DFT results

- Hg2SeTe in P3m1, (11-20) surface, 4.4 Å film: LDA ionization potential 5.42 eV
- 2H-CdI₂, 2D sheet, thickness of 4 layers: HSE06@PBE ionization potential 6.81 eV